Calculated properties

1. bare tetragonal SrTiO3(001), SrO-ended, ordered monolayer of the phosphonic acid C6H7O3P (R-PO(OH)2 → RPO3H* + H*, R = phenyl, H* on a surface anion): optB88-vdW on rev-vdW-DF2 geometries (remark: not checked against measurements; a small difference, which magnifies errors; at one density or more, protons moved, so the layer isn't quite the equation's product; at one density or more, includes a rearrangement of the surface) reaction energy per additional molecule as coverage goes from 2.20 to 3.30 nm⁻² (negative if favourable) -2.4 eV
2. regular Si-Si bond near the SiO<sub>2</sub>/Si(001) interface (model 3), 1.6 Å into the Si from interface 1, total charge 0, reaction: Si-Si + H2S → Si-SH + H-Si: r2SCAN + harmonic transition-state theory (remark: one path at one site in one model; an end point may not be fully relaxed; more than one step, with one saddle converged; only H's modes are counted, with one too many at the saddle; no tunnelling; not checked against measurements) forward-rate isotope ratio, H over D, at T = 125 °C 1.4, forward-rate isotope ratio, H over D, at T = 400 °C 1.2
3. near-interface oxygen vacancy in a-SiO<sub>2</sub>/a-InGaZnO<sub>4</sub>, structural model 2, 1.2 Å into the a-InGaZnO<sub>4</sub> from interface 1: HSE (remark: one site in one model; one charge is only metastable; the glass itself may hold the carrier; the defect moves or rebonds away from this site; a lower state of another sort isn't counted; an unsure charge correction; a lower structure may be missing; this method missed its lab check) (+2/0) charge transition level above the a-InGaZnO<sub>4</sub> VBM 3.34 eV
4. clean (-111) face of HfO<sub>2</sub> in the monoclinic phase, Hf atom (bonded to 4 I, and to 2 O of the surface) of intact adsorbed HfI4, θ = 0.76 nm⁻²: r2SCAN+rVV10 shortest Hf–I bond length 2.74 Å, longest Hf-I bond distance 3.01 Å, length of the shortest bond from hafnium to surface oxygen 1.98 Å, longest Hf–O(surf) bond length 2.10 Å, vertical offset Δz from the highest non-H atom of the pre-adsorption surface 1.4 Å
5. zircon-type ZrSiO<sub>4</sub>, interstitial H, charge 0, spin 1/2, about C1 symmetry, nucleus: O with 1 H at 0.99 Å, 1 Si at 1.69 Å and 2 Zr at 2.32 to 2.46 Å, 2.32 Å from the atom with the most spin: PBEsol on HSE06 geometries (remark: this charge is never the stable one) a<sub>iso</sub>(¹⁷O) 3.27 MHz, A<sub>dip</sub>(¹⁷O) (A∥ = A<sub>iso</sub> + 2A_dip) -0.98 MHz, nuclear quadrupole coupling constant of ¹⁷O -5.32 MHz, net spin within the atom's Voronoi cell 0.022 electrons
6. one Br atom on free-standing graphene with a single C vacancy whose 3 rim atoms are replaced by N, at the top of the permeation barrier: r2SCAN+rVV10 (remark: bonds of the sheet break open) ω<sub>max</sub> of the guest (harmonic, fixed sheet) 314 1/cm, guest harmonic frequency ω (mode 2 in descending order, sheet held rigid) 270 1/cm, wavenumber of the guest's 3rd highest vibration in the harmonic approximation (sheet immobilized) 115 1/cm
7. hydroxylated α-Al2O3(0001), with 15.3 bridging OH per nm², reaction OH* + H2O2 → OOH* + H2O (surface group's replacement), 1.37 nm² cell: r2SCAN+rVV10 (remark: charges from the smooth valence density) q<sub>Bader</sub>(reacting H) at the TS 0.65 e
8. short-circuited SrMoO<sub>3</sub>/KNbO<sub>3</sub>/SrMoO<sub>3</sub> (001) capacitor with a tetragonal P4mm film and SrO-terminated electrodes, 17 cation planes thick, ending in NbO2, cubic perovskite SrMoO3 strained to fit the film, started as one domain, polarity named as it started, at the interface that the polarization points away from: r2SCAN+rVV10 (remark: not checked against measurements; the film split into two opposed domains, so its polarization and field are only means) interface distance d from the film's terminal cations to the electrode's first atomic layer 2.06 Å, corrugation of the electrode plane nearest the film 0.03 Å, area-normalized Bader charge of the adjacent half-electrode 1.29 e/nm², average net Bader charge of the outermost O in the film -1.30 e, height of the film's outermost O atom relative to its last cation plane 0.20 Å
9. CoAl in Pm-3m, in shear on (123) along [-1-11], other stresses relaxed: r²SCAN lowest Christoffel eigenvalue ρv² over all propagation directions at 21% shear strain 20.6 GPa
10. Ru(10-10) surface carrying 13.1 adsorbed hydrogen atoms per nm², with no termination before adsorption, reaction H(g) → H(surface), lateral cell area of 0.92 nm²: rev-vdW-DF2//r2SCAN+rVV10 (remark: r2SCAN+rVV10 missed its lab check; r2SCAN+rVV10's magnetism here may be an artefact) mean ΔE<sub>rxn</sub> from zero up to this coverage -2.97 eV
11. gaseous Mo(iPrCp)H2, name: dihydrido(isopropylcyclopentadienyl)molybdenum: G0W0@ωB97X-D3(BJ)//ωB97X-D3(BJ) (remark: not checked against measurements) binding energy of occupied level 25, counted from the highest, with levels of like energy grouped 19.9 eV, binding energy of occupied level 26, counted from the highest, with levels of like energy grouped 22.4 eV, binding energy of occupied level 27, counted from the highest, with levels of like energy grouped 23.0 eV, binding energy of occupied level 28, counted from the highest, with levels of like energy grouped 25.5 eV, binding energy of occupied level 29, counted from the highest, with levels of like energy grouped 27.5 eV
12. H-terminated Si<sub>0.5</sub>Ge<sub>0.5</sub>(100)-(2×1) (one H per dimer atom) after addition of 3.3 HF per nm², recoil ejection of H from the surface, outward normal impulse on the hydrogen atom, bound to 1 surface germanium atom and recessed 1.79 Å from the highest atom, 1.22 nm² simulation cell at 0 K: HSE06 on r2SCAN geometries (remark: not checked against measurements) single-point removal energy of neutral H with no geometry optimization 3.17 eV
13. a-GaZnO (Ga:Zn = 1:2), Ga atom (bonded to 4 O; 3.35 Å from the defect) at an O vacancy with one H 4.0 Å away (charge -1; as H on metal; the missing O was bonded to 1 Ga and 2 Zn; the metals nearest to the vacant site are Zn at 1.4 Å, Zn at 1.7 Å, Ga at 2.1 Å, Ga at 3.1 Å and Zn at 3.2 Å): r²SCAN (remark: such values missed their lab check; a learned potential made the glass; metals trap two of the electrons, and in HSE06 such forms are almost never as stable as charge +1; the sign means little, as η is near 1) ⁷¹Ga C_Q -15.8 MHz, electric field gradient asymmetry parameter 0.93
14. otherwise H-terminated diamond (111) surface, reaction H(g) + CH3* → CH4(g) (abstraction by a radical) at a surface C atom, H on an adjacent C, 0.88 nm² surface cell: r2SCAN+rVV10 (remark: not checked against measurements) reactant adsorption energy (negative if bound) -0.03 eV, reaction energy from separated reactants to separated products -1.26 eV, energy change from separated reactants to products still adsorbed on the surface -1.39 eV, product desorption energy 0.13 eV
15. a-InZnO (In:Zn = 1:2), O atom (neighbours In at 2.05 Å (which has 4 O), In at 2.15 Å (5 O), In at 2.27 Å (5 O); 2.35 Å from the defect) at an O vacancy (charge +2; the missing O was bonded to 2 In and 2 Zn; nearest metals Zn at 2.2 Å, In at 2.5 Å, Zn at 2.6 Å, In at 2.6 Å and Zn at 3.3 Å): r²SCAN (remark: such values missed their lab check; a learned potential made the glass) NQCC C_Q for ¹⁷O 5.54 MHz, electric field gradient asymmetry parameter 0.13
16. amorphous In<sub>2</sub>O<sub>3</sub>, O atom (bonded to 3 In at 2.05 to 2.08 Å), non-defective cell, melt-quench realization 7: LAK on r2SCAN geometries (remark: such values missed their lab check; a learned potential made the glass) NQCC C_Q for ¹⁷O 5.37 MHz
17. a-InZnO (In:Zn = 1:3), O atom (bonded to 2 In and 2 Zn; 3.88 Å from the defect) at interstitial H (charge -1; as a hydroxyl; nearest metals Zn at 2.4 Å, Zn at 2.4 Å, Zn at 2.7 Å, Zn at 2.8 Å and Zn at 2.9 Å): r²SCAN (remark: such values missed their lab check; a learned potential made the glass; it may ionize in a larger cell; metals trap two of the electrons, and in HSE06 such forms are almost never as stable as charge +1; includes a lasting rearrangement of the glass) NQCC C_Q for ¹⁷O 1.04 MHz, electric field gradient asymmetry parameter 0.86
18. K on Ta's site in amorphous Ta39Al14N47, mean over sites: RPBE on r2SCAN geometries (remark: not checked against measurements; a learned potential made the glass; other atoms move most in some hops; some hops don't start from their lowest state; some hops differ from the host atom's; only 2 sites gave a value; sites were chosen for an easy hop of the host's atom) vacancy-mechanism activation energy referenced to Ta self-diffusion, ΔE<sub>m</sub> − E<sub>b</sub> with E<sub>b</sub> positive for attraction -0.84 eV
19. GaP (F-43m) with Se on 1.56% of the P sites (3.9×10²⁰ cm⁻³), periodic array of neutral dopants, at the undoped r2SCAN lattice, no spin-orbit coupling: TASK on r2SCAN geometries (remark: the same calculation in HSE06 missed its lab check; the sampled k-points may miss some valleys) E<sub>F</sub> − E<sub>V</sub> 2.492 eV, electron effective mass from the plasma frequency 0.357 m0, bare plasma energy 1.22 eV
20. Si<sub>2</sub>Cl<sub>6</sub> adsorbate on bixbyite Y<sub>2</sub>O<sub>3</sub>(111) bearing 3.1 bridging F per nm² from fluorination, molecular adsorption, coverage 0.52 nm⁻²: r2SCAN+rVV10 (remark: at best metastable, as a reacted form is lower in r2SCAN+rVV10) adsorption-induced deformation energy of the surface 1.44 eV, deformation energy of the adsorbate 3.42 eV, interaction energy (E<sub>int</sub>) of the distorted fragments, adsorbate and surface -7.25 eV, nonlocal dispersion contribution to the adsorption energy -0.68 eV
21. metal–ferroelectric–metal stack (P4mm PbZr<sub>0.5</sub>Ti<sub>0.5</sub>O<sub>3</sub> (001) film, IrO<sub>2</sub> (101) electrodes with O termination, short-circuited), 11 cation planes thick, ending in PbO, ordered alloy, rutile IrO2 strained to fit the film, single domain: TASK on r2SCAN+rVV10 geometries (remark: the same calculation in HSE06 missed its lab check; the electrode is strained by up to 5.9%; an interface reacted) Schottky barrier for electrons Φ<sub>Bn</sub> (P away from the contact) 2.17 eV, electron barrier height for polarization directed toward the interface 1.57 eV, p-type SBH (polarization away from the interface) 1.24 eV, hole Schottky barrier height with polarization pointing toward the interface 1.84 eV
22. bilayer of PtSSe (Se-Pt-S from the bottom) on H-MoTe2 in AbA BcA stacking, stacking order: bottom → top, anions: uppercase, in-plane lattices: strained to match: DFT-LDA (remark: not checked against measurements) van der Waals gap (distance between facing atomic planes) 3.034 Å, electrostatic potential of the top vacuum region relative to the bottom one -964.2 mV, rigid-layer shear mode frequency 20.0 1/cm, interlayer breathing mode of rigid layers 26.6 1/cm
23. polar Pca2_1 Hf<sub>0.5</sub>Zr<sub>0.5</sub>O<sub>2</sub>(001) slab between the Ta faces of two TaN(111) electrodes shorted together, 8 cation planes thick, ordered alloy, rock-salt TaN strained to fit the film, abrupt single-domain model, polarization counted from cubic fluorite, with 1/2 O removed and 1/2 F added for each outermost cation at its top interface, polarized away from the top interface: r2SCAN+rVV10 (remark: not checked against measurements) electric field across the film thickness (negative when opposing the polarisation) 3.2 MV/cm
24. C<sub>2</sub>H<sub>6</sub> on the bare tantalum (110) surface, molecular adsorption, coverage 0.81 nm⁻²: r2SCAN+rVV10 shortest C-Ta bond length between adsorbate and surface 2.80 Å, largest change in C-H bond length on adsorption 0.023 Å, largest adsorption-induced change in C-C bond length -0.004 Å
25. anatase TiO<sub>2</sub>(001) with a terminal hydroxyl coverage of 4.7 OH/nm², reaction (O)2Ti(OiPr)2* + H2O → (O)2Ti(OH)(OiPr)* + iPrOH (co-reactant's ligand exchange; following O-H* + Ti(OiPr)4 → O-Ti(OiPr)3* + iPrOH and then O-H* + O-Ti(OiPr)3* → (O)2Ti(OiPr)2* + iPrOH; the grafted Ti is bonded to two O of the surface), 1.28 nm² slab cell: r2SCAN+rVV10 (remark: not checked against measurements) reactant adsorption energy (negative if bound) -0.71 eV, reaction energy from separated reactants to separated products 0.30 eV, energy change from separated reactants to products still adsorbed on the surface -0.49 eV, product desorption energy 0.79 eV
26. reaction of CH<sub>3</sub>C(O)OOH with SiF<sub>3</sub>(SiH<sub>2</sub>PH<sub>2</sub>) in water to give CH<sub>3</sub>COOH and SiF<sub>3</sub>(OSiH<sub>2</sub>PH<sub>2</sub>), solutes in molecular (undissociated) form, 1 M in pure water, implicit solvation only: ωB97M-V/SMD//B3LYP-D4 (remark: checked against only a few measurements) Gibbs free energy of reaction at 25 °C -539.7 kJ/mol, reaction energy (electronic, no ZPE or thermal corrections) -548.6 kJ/mol
27. antipolar Pbca-Hf<sub>0.5</sub>Zr<sub>0.5</sub>O<sub>2</sub> with 12.5% of the host cations replaced by cerium, Hf<sub>14</sub>Zr<sub>14</sub>Ce<sub>4</sub>O<sub>64</sub> SQS supercell, one configuration, matched to the polar phase's (111) plane at 0% biaxial strain, own lowest-energy orientation: r2SCAN+rVV10 V/N<sub>cation</sub> 34.38 Å3, σ<sub>∥</sub> (mean in-plane stress, tensile positive) 1.2 GPa
28. a-InGaO (In:Ga = 1:2), O atom (bonded to 3 Ga at 1.85 to 1.94 Å), non-defective cell, melt-quench realization 6: LAK on r2SCAN geometries (remark: such values missed their lab check; a learned potential made the glass) NQCC C_Q for ¹⁷O 4.06 MHz
29. a-La<sub>2</sub>O<sub>3</sub>/a-HfO<sub>2</sub> interface with a nearby oxygen vacancy, distance to interface 1 = 4.9 Å, in a-La<sub>2</sub>O<sub>3</sub>, La coordination number 4: r²SCAN (remark: one site in one model; the glass itself may hold the carrier; a lower electronic state wasn't relaxed; the same calculation in HSE06 missed its lab check) (0/-1) charge transition level above the a-La<sub>2</sub>O<sub>3</sub> VBM 3.61 eV
30. MoP in P-6m2, O migration by the interstitial mechanism, at the highest saddle for diffusion within the (001) plane, O next to 1 P and 2 Mo: r²SCAN lower O vibrational frequency ħω normal to the jump path in a rigid host lattice 79 meV, energy ħω of the higher of the two O modes transverse to the diffusion path (frozen lattice) 88 meV
31. gaseous In(CH3C(O)O): ωB97X-D3(BJ) dipole moment 0.45 D
32. rutile SnO2 in P42/mnm, Ca on Sn's site, net spin 3 μB at charge +1 and 2 μB at charge 0: r²SCAN (remark: the spin is unsure; a lower electronic state was found; one charge would lose its carrier to a band; such energies were too low in their lab check) photon energy of vertical emission on electron capture at charge +1, if radiative 1.69 eV, E<sub>abs</sub> for hole photoemission to the valence band from q = +1 (vertical) 0.09 eV